Calculated properties

We ran r2SCAN+rVV10 on tetragonal RbHg2PBr2 [P-4m2, #115] and found that its magnetic moment is 0.0 Bohr magnetons per atom.
We ran r²SCAN on tetragonal BaSb2Te5 [P4/mmm, #123] and found that its mass density is 6.04 g/cc, its formation energy with respect to competing phases is 253 meV atom⁻¹, its energy of cohesion is 2.68 eV atom⁻¹ and its total DOS at the Fermi energy is 0.43 per eV per atom.